At the GGA-PBE level, a neutral oxygen monovacancy (3-fold site) in ordered Hf0.25Zr0.5Ti0.25O2 (space group I-4, #82) (24-atom cell) shows a theoretical maximum gap around the Fermi energy of 2.303 eV and a theoretical gap between the highest occupied and lowest unoccupied levels of 0.628 eV.